First-principles data

MACE-MPA-0 (machine-learned potential) run on orthorhombic Ru2Rh3CoAl6 [Pmmm, No. 47], [001] axis strained uniaxially by -2% finished: energy difference ΔE with respect to the unstrained lattice = 5.130 meV/atom, σ (uniaxial, tension positive) = -6.181 GPa